DFT results

the aqueous cleavage of the Si-O bond of SiF3-OSi(OH)F2 (a cluster model of SiO2) by F⁻ (3 further explicit waters, etchant at 1 mol/L, associative path) was studied in ωB97M-V/SMD//B3LYP-D4 (remark: this method missed its lab check), where its in vacuo electronic energy contribution to the free energy of activation at 25 °C equals 124.0 kJ/mol, its continuum solvation contribution to the Gibbs energy of activation at 25 °C equals -93.1 kJ/mol, its zero-point energy contribution to the Gibbs free energy of activation at 25 °C equals 1.0 kJ/mol, its thermal enthalpy contribution to ΔG‡ at 25 °C equals -3.5 kJ/mol and its entropy term (-TΔS) of the free energy barrier at 25 °C equals 10.6 kJ/mol. Within scalar-relativistic r2SCAN, the Cu–Pt pair (neutral atoms, isolated) (interaction energy as a fraction of the bare internuclear repulsion, lowest state identified) (remark: not checked against measurements) is found to have a screening function of the repulsive pair potential at 0.35 Å of 0.0851, a screening function of the repulsive pair potential at 0.4 Å of 0.0660, a screening function of the repulsive pair potential at 0.45 Å of 0.0522, a screening function of the repulsive pair potential at 0.5 Å of 0.0417, a screening function of the repulsive pair potential at 0.6 Å of 0.0264 and a screening function of the repulsive pair potential at 0.7 Å of 0.0167. A Ga atom (neighbours O at 1.80, 1.87, 1.88 and 2.01 Å; nearest metal Ga at 3.13 Å; 3.59 Å from the defect) at an O vacancy (charge +1; the missing O was bonded to 3 Ga; nearest metals Ga at 1.8 Å, Ga at 2.0 Å, Ga at 2.2 Å, Zn at 2.9 Å and Ga at 2.9 Å) in In-Ga-Zn oxide (amorphous, 1:4:1 metal atomic ratio) was studied in HSE06 on r2SCAN geometries (remark: a learned potential made the glass; it may ionize in a larger cell; this form is never the stable one in HSE06), where its l = 0 component of the spin population in the atom's PAW augmentation sphere equals 0.006 electrons, its p-orbital spin population in the atom's PAW sphere equals 0.003 electrons and its atomic d spin population ρd within the PAW radius equals 0.000 electrons. the aqueous cleavage of the Ge-Si bond of GeH(OH)2-SiH3 (a cluster model of SiGe) by HF2⁻ (3 further explicit waters, etchant at 1 mol/L, direct path with no adduct) was studied in ωB97M-V/C-PCM//B3LYP-D4 (remark: this method missed its lab check; the change with temperature is unreliable; ωB97M-V's barriers for Ge and SiGe are far above those from measured etch rates), where its log10 of the Eyring rate constant per bond (s⁻¹) at 80 °C and 1 M etchant equals -9.2. Within RPBE//r2SCAN+rVV10, the reaction GeH4(g) → GeH3* + H* (dissociative adsorption) at neighbouring atoms of two dimers in one row (bare Si and bare Si) on otherwise H-saturated Si(001)(2×1) (surface supercell of 2.36 nm²) (remark: not checked against measurements) is found to have a reactant adsorption energy (negative if bound) of -0.01 eV and a reaction energy relative to the separated reactants of -2.19 eV. The (0001) intrinsic stacking fault with ...ABABCACA... stacking in osmium (Os) [P6_3/mmc, #194] (εxx = εyy = +2%, with x and y in the plane) was studied in r2SCAN (remark: rough), where its excess volume per unit fault area, ΔV/A equals 0.09 Å. Within ωB97M-V//ωB97X-D3(BJ), gaseous HfCp2 (name: bis(cyclopentadienyl)hafnium) (remark: not checked against measurements; more diffuse functions might bind the anion more) is found to have an anion VDE of 0.07 eV. the reaction cyclo[C(C(CH)(CH3))CHCHC(CH2)CHCH]* + O* → cyclo[C(C(C)(CH3))CHCHC(CH2)CHCH]* + OH* on Ru(10-11) was studied in optB88-vdW//rev-vdW-DF2 (remark: not checked against measurements), where its ΔEr (each adsorbed species calculated separately) equals 0.30 eV. Within HSE06 ΔSCF, an O atom (bonded to 5 Hf at 2.11 to 2.82 Å; 3.6 Å into the amorphous HfO2 from the SiO2/HfO2 interface nearest the channel's lower face) in a stack of HfO2/SiO2 on Si(001) (model 2) (remark: atoms' shifts narrowly missed their lab check; one small model of the interface; includes this model's interface dipole) is found to have a ΔEB(O 1s) relative to the average inside the amorphous SiO2 on the upper channel face of -2.35 eV. the reaction Al(acac)* → Al* + acac* on Al-terminated θ-CuAl2(001) (acac: acetylacetonate) was studied in rev-vdW-DF2 (remark: this method missed its lab check; the surface itself rearranges; DFT didn't follow the whole path), where its activation energy from the adsorbed reactant equals 0.63 eV. The Ti-Li pair (Ti_Al–Li_Al) in w-aluminium nitride (most stable configuration of each charge state) was studied in DD-r2SCAN (remark: not checked against measurements), where its Ω_rel at q = 0 equals 6.0 Å3, its strain derivative of the formation energy in charge state 0 under tensile biaxial strain in the (001) plane equals -210 meV/%, its strain sensitivity of the defect formation energy under [100] uniaxial tensile stress, signed minimum over orientations (q = 0) equals -76 meV/% and its strain sensitivity of the defect formation energy under [100] uniaxial tensile stress, signed maximum over orientations (q = 0) equals -75 meV/%. Within PBEsol ΔSCF on r2SCAN+rVV10 geometries, a surface O atom (bonded to H, Ga and In; 0.1 Å below the adsorbate-free surface's top heavy atom) beside reacted HF (split into F (on In and Zn) and H (on O)) on pristine am-InGaZnO4 surface (coverage 0.86 × 10¹⁴ cm⁻²) (remark: its lab check passed, but had no case like this; one small patch, and a learned potential made the glass; other products may be lower) is found to have an O 1s BE (vs. E_vac of the adsorbate-free surface, one-point calibration to experiment) of 538.66 eV and a binding energy offset of the oxygen 1s photoemission peak from the substrate's own peak of 2.58 eV. Within r2SCAN ΔSCF, the S-F pair (S_O–F_O) in beta-gallia (charge +1, on the O site with 3 Ga at 1.84 to 1.94 Å, atom: S with 3 Ga at 2.18 to 2.31 Å, 1 F at 2.80 Å and 1 O at 2.82 Å, part of the defect) (remark: such values missed their lab check, which had only other elements) is found to have a S 2p core-level shift with respect to S_O in the 0 charge state of 0.37 eV, an initial-state term of ΔEB(S 2p) (reference: S on the O site, defect charge 0) of 0.39 eV and a core-hole screening contribution to the S 2p binding-energy shift with respect to substitutional S_O with charge 0 of -0.02 eV. Within a collision-limit estimate on CCSD(T)//PBE0-D3(BJ) with Lindemann falloff, the gas-phase reaction Al(CH3CH(CH2)CH3)2Cl → Al(CH3CH(CH2)CH3)Cl + CH3CH(CH2)CH3 (remark: not checked against measurements) is found to have a decadic logarithm of the maximum rate coefficient in s⁻¹ at 300 °C in 100 Pa of N2 of -9.6. the gas-phase reaction Se(nPr)2 → Se(nPr) + nPr was studied in a collision-limit estimate on ωB97M-V//PBE0-D3(BJ) (remark: not checked against measurements), where its log10 of the upper limit to the high-pressure-limit rate constant (s⁻¹) at 200 °C equals -8.6, its log10 of the upper limit to the high-pressure-limit rate constant (s⁻¹) at 300 °C equals -3.5 and its log10 of the upper limit to the high-pressure-limit rate constant (s⁻¹) at 400 °C equals 0.1. Within ωB97M-V//r2SCAN+rVV10, AlMe3 adsorbed on hydroxylated tetragonal SrTiO3(001), SrO-ended, with 3.3 OH that bridge two Sr and 3.3 lattice OH per nm² (molecular adsorption, coverage 0.83 nm⁻²) (remark: not checked against measurements; the real surface's reconstruction is left out; the surface is metastable, as it has a lower form; a bond of the surface opens) is found to have an Ead with ½ E(Al2Me6) as the gas-phase reference of -2.11 eV. The reaction O-H* + MoO2Cl2 → O-MoO2Cl* + HCl at a full inhibitor layer of ethanol (bound by EtOH + OH* → C2H5O* + H2O; 5.9 per nm²) on amorphous HfO2 with 6.7 OH per nm² (1.19 nm² cell, gas at 10 Pa) was studied in transition-state theory on HSE06-D3(BJ)//r2SCAN+rVV10 (remark: not checked against measurements; a surface atom is drawn up, over an unknown barrier; from a constrained structure, not a true saddle; one patch of a glass that a learned potential made; the true top may be higher; with estimated vibrations), where its log k (base 10, k in s⁻¹) for the surface reaction from the adsorbed state at 400 °C equals 3.9. The reaction Si-O + NH3 → Si-NH2 + H-O of one molecule with one Si-O bond in a-SiO_x with x = 1.75 (simulation cell: Si40O70) (at one 1.63 Å bond picked for a low product, with the attacked Si bonded to 4 O, and the leaving O to 2 Si at an angle of 139° to the bond, in the product) was studied in r2SCAN+rVV10 (remark: the glass is a bond-switching model), where its attacked-Si Bader charge equals 3.23 e, its net atomic charge of the leaving O from Bader analysis equals -1.49 e, its atoms-in-molecules (AIM) net charge of the molecule's nitrogen equals -1.65 e and its Bader charge on the transferred H atom equals 0.65 e. Within r2SCAN+rVV10, a slab model of the monoclinic HfO2 (-111) surface (P21/c, free-standing, 6 cation layers) (bare, doped with 1 La for Hf and 1 F for O per 44 Å² cell, dopants in the second cation layer) (remark: not checked against measurements) is found to have a solution energy (taking up hexagonal La2O3 and HF and giving off monoclinic HfO2 and H2O) of 0.183 eV per La and a Δ(E_vac,near − E_vac,far) on doping (faces near to and far from the dopants) of 0.48 eV. Al at the Σ5 (001) twist boundary in face-centred cubic Cu (1 solute atom per 0.64 nm²) was studied in RPBE (remark: the same calculation in r2SCAN missed its lab check), where its segregation energy at the most stable site, relative to a substitutional site in bulk Cu (negative = favorable segregation) equals -0.05 eV. A Zn atom (bonded to 4 O; 3.45 Å from the defect) at interstitial H (charge -1; as H on metal; nearest metals Zn at 1.6 Å, Zn at 1.9 Å, Zn at 2.4 Å, Zn at 2.4 Å and Zn at 2.9 Å) in amorphous In-Zn oxide (In:Zn = 1:5) was studied in HSE06 on r2SCAN geometries (remark: such values missed their lab check; a learned potential made the glass; usually not the lowest form at this charge; the sign means little, as η is near 1), where its QCC C_Q for Zn-67 equals 9.9 MHz. Within r2SCAN, the Σ = 17 [001](410) symmetrical tilt boundary in NaCl-type TiC (remark: not checked against measurements) is found to have a W_sep (work of separation) of 2.07 J m⁻². Within HSE06, a N interstitial in ordered Hf0.5Zr0.5O2 [Pc, #7] (polar orthorhombic phase, Hf and Zr in alternate (001) planes, charge -2, spin 1/2, about C1 symmetry, nucleus: Hf with 7 O at 2.06 to 2.35 Å and 1 N at 2.46 Å, 2.46 Å from the atom with the most spin) (remark: this charge is never the stable one; the isotropic part lacks core polarization) is found to have a ¹⁷⁷Hf isotropic hyperfine parameter a_iso of 30.3 MHz and a ¹⁷⁷Hf anisotropic hyperfine parameter b (A∥ = a + 2b) of 4.88 MHz. The reaction O-[C3H9Si]* + Ru(EtCp)(NC4H4) → O-Ru(NC4H4)* + [C3H9Si]EtCp (Ru(EtCp)(NC4H4) = (ethylcyclopentadienyl)(pyrrolyl)ruthenium) at a full inhibitor layer of (dimethylamino)trimethylsilane (bound by SiMe3(NMe2) + H* → SiC3H9* + C2H7N; 0.7 per nm²) on methylated amorphous SiO2 (a model of SiOCH), with 2.8 Si-CH3 and 1.4 OH per nm² (1.45 nm² cell, gas at 10 Pa) was studied in transition-state theory on r2SCAN+rVV10 (remark: not checked against measurements; a higher saddle may lie on the way; from a constrained structure, not a true saddle; one patch of a glass that a learned potential made; the slab may have a lower form; with estimated vibrations), where its log10(A / s⁻¹) for the reaction from the adsorbed state at 250 °C equals 11.8 and its log k (base 10, k in s⁻¹) for the surface reaction from the adsorbed state at 250 °C equals -31.5. An O atom (bonded to 1 In, 1 Ga and 1 Zn at 1.84 to 2.14 Å) in In-Ga-Zn oxide (amorphous, 2:1:3 metal atomic ratio) (quenched structure 1, no defects) was studied in r2SCAN (remark: such values missed their lab check; a learned potential made the glass), where its C_Q(¹⁷O) equals 4.73 MHz and its quadrupole asymmetry parameter η equals 0.80. Within HSE06, wurtzite AlN with C and O substituting for 4.17% and 4.17% of the anions, respectively (no applied stress or strain, Al48C2N44O2 cell, mono-domain) (remark: not checked against measurements) is found to have an elastic stiffness C11 of 396 GPa, an elastic stiffness C12 of 139 GPa, an elastic stiffness C13 of 109 GPa, an elastic stiffness C33 of 362 GPa and an elastic stiffness C44 of 120 GPa. Within ωB97M-V//ωB97X-D3(BJ), the gas-phase dissociation MeCH=NH⁺ → CH2CHNH + H⁺ (parent molecule: ethanimine) (remark: not checked against measurements) is found to have a fragmentation energy at 0 K of 7.96 eV. Within LDA, anatase TiO2:Sc,Sb (1 Sc and 1 Sb at Ti sites, 8-formula-unit cell) (lowest-energy configuration found, zero stress, space group Cm, ideal anatase axes with a ≤ b) (remark: not checked against measurements; the cell is polar, so this may be a frozen ferroelectric's response; includes local shifts around the defects) is found to have an ionic polarization P_ion (nominal charges) of 1.8 μC/cm². ZrSi2-type hafnium disilicide was studied in TASK (remark: not checked against measurements), where its ballistic conductance per unit area across the (111) plane equals 0.364 ×10¹⁵ S/m² and its ⟨G/A⟩ in the ballistic limit, averaged over all plane normals equals 0.324 ×10¹⁵ S/m². oxygen vacancy in amorphous mixed In–Ga oxide, metal ratio In:Ga = 1:1 (N = 180 atoms, sample 4, EF − E_CBM = 0, with respect to ½O2) was studied in HISS (remark: a learned potential made the glass; not checked against measurements; corrected for the glass's own relaxation), where its E_form (q = +2, most stable site) equals 3.41 eV. Within ωB97X-D3(BJ), gaseous CuCl(CNMe) (name: chloro(methyl isocyanide)copper) is found to have an E_ZPE of 1.336 eV, a lowest normal-mode frequency (harmonic) of 54 cm⁻¹ and a largest harmonic wavenumber of 3182 cm⁻¹. Within ωB97M-V/SMD//B3LYP-D4 with 12 explicit outer waters, the aqueous equilibrium [Ru(H2O)6]³⁺ + NO3⁻ ⇌ [Ru(NO3)(H2O)5]²⁺ + H2O (ligand, in any protonation state: nitrate) (remark: this method missed its lab check; the method's mean absolute error on like measurements is 1.8 log units) is found to have a common logarithm of the equilibrium binding constant at 25 °C of 1.5 and a standard-state reaction Gibbs free energy (25 °C) of -8.6 kJ/mol.